Computed values

Fe2MnNi5 (space group I4/mmm), ε_biax = -2% in the (001) plane
functional: MEAM (force field)
volume: 11.1 Å³/atom

AlB2O6Sr (space group R-3), at 4 gigapascals
functional: DFT (PBEsol)
volume: 10.4 Å³/atom